Computed values

Ga3Pu(BO3)4 (space group C2) | r2SCAN+U | calculated direct gap Eg^dir 1.98 eV | calculated band gap with SOC 1.82 eV
CoLa2Pt (space group Amm2) | r2SCAN | average QTAIM charge of La 1.26 e | average QTAIM charge of Co -0.93 e | average QTAIM charge of Pt -1.60 e
MnNi2 (space group I41/amd) | r2SCAN | elastic stiffness constant C11 233 GPa | elastic stiffness constant C12 158 GPa | elastic stiffness constant C13 136 GPa | elastic stiffness constant C33 244 GPa | elastic stiffness constant C44 124 GPa | elastic stiffness constant C66 140 GPa
F6NaRbZn2 (space group P4/mmm) | r2SCAN | electron effective mass for density of states calculations 0.46 m₀ | effective density of states at the conduction band edge at room temperature 7.8e+18 cm^-3 | energy of the next conduction band above the lowest one 2.56 eV | mh 1.3 m₀ | density of states effective mass of holes 5.4 m₀ | valence-band effective DOS at room temperature 3.1e+20 cm^-3
AsGaN2V4 (space group P-6m2) | r2SCAN | bulk modulus B0 153 GPa
LaMgSi3 (space group Cmcm) | r2SCAN | bare plasma frequency ωpl 3.64 eV | square root of the mean-square Fermi velocity 4.84 ×10⁵ m/s | interconnect figure of merit ρλ 19.7 ×10⁻¹⁶ Ω m² | min. plasma freq. 3.03 eV | maximum plasma frequency 4.43 eV | ρλ along the most favorable axis 14.0 ×10⁻¹⁶ Ω m²
Ir4Ta3Ti (space group P4/mmm) | r2SCAN | bare plasma frequency ωpl 6.00 eV | square root of the mean-square Fermi velocity 5.71 ×10⁵ m/s | interconnect figure of merit ρλ 8.50 ×10⁻¹⁶ Ω m² | min. plasma freq. 4.73 eV | maximum plasma frequency 6.54 eV | ρλ along the most favorable axis 7.05 ×10⁻¹⁶ Ω m²
In3Mg4Sn2 (space group P-1) | r2SCAN | formation enthalpy -0.08 eV atom⁻¹
Ni5InSb (space group P4/mmm) | r2SCAN | zz component of the In electric-field-gradient tensor in its principal axis system -2.84 ×10²¹ V/m² | electric field gradient asymmetry η at the indium nucleus 0.00 | magnitude of the In quadrupole coupling constant 52.9 MHz | maximum indium nuclear quadrupole resonance (NQR) frequency 8.82 MHz | zz component of the Sb electric-field-gradient tensor in its principal axis system -3.17 ×10²¹ V/m² | electric field gradient asymmetry η at the antimony nucleus 0.00
In12Sn3Sb (space group P4/mmm) | r2SCAN | spectral width of the indefinite-permittivity range 0.00 eV | average interband ε₂ between 800 and 2500 nm 67
Ca2Ga2SrZn2 (space group R-3m) | r2SCAN | mean Sr Bader volume 21.2 Å³ | mean Ca Bader volume 17.2 Å³ | mean Zn Bader volume 26.5 Å³ | mean Ga Bader volume 35.2 Å³
C9H6O8Pb2 (space group P-1) | r2SCAN+rVV10 | shear modulus G 14.2 GPa | Young's modulus (Y) 36.8 GPa | lateral contraction ratio ν 0.30 | density ρ 4.11 g/cm^3 | incompressibility K 25.9 GPa | elastic anisotropy (universal index) 3.7
BiPd15Sn4 (space group P4/mmm) | r2SCAN | shortest Pd–Sn distance 2.80 Å | nearest-neighbour Pd–Pd distance 2.81 Å | shortest Pd–Bi distance 2.84 Å
ordered Ta0.25Nb0.75 (space group Fm-3m) | r2SCAN | V/N 18.0 Å³/atom
Ba2Ca5Sr4 (space group C2/m) | r2SCAN | elastic stiffness constant C46 1.4 GPa
Sb5Y3Zr (space group P63/mcm) | r2SCAN+rVV10 | Y 4d contribution to N(EF) in states per eV per Y atom 0.30 | Zr 4d contribution to N(EF) in states per eV per Zr atom 0.48 | Sb 5s contribution to N(EF) in states per eV per Sb atom 0.011 | Sb 5p contribution to N(EF) in states per eV per Sb atom 0.39